Simulation summary

We ran r2SCAN meta-GGA on an Ag dopant on a Sr site (AgSr) in cubic strontium difluoride (1 in 8) and found that its total spin magnetic moment of the cell is 1 μ_B and its maximum atom-resolved spin moment is 0.624 μ_B. When an As dopant on a Sn site (AsSn) (next to 2 Ge and 2 Si) in orthorhombic ordered Sn₀.₁₈₇₅Si₀.₁₈₇₅Ge₀.₆₂₅ in Imm2 (1 in 6) is calculated with DFT (PBE), the calculated E_LUMO − E_HOMO is 0.000 eV.